Simulation summary

At the r2SCAN level, Mg solute at the Σ3 (112)[1-10] STGB in fcc Cu (one solute atom per 0.63 nm²) (remark: this method missed its lab check) shows a segregation energy from a substitutional site in bulk Cu (negative if bound) (most stable site) of -0.33 eV.